## monoclinic LaIn3I6 in #14
r²SCAN+rVV10 results
formation energy from the elements: -0.97 eV/atom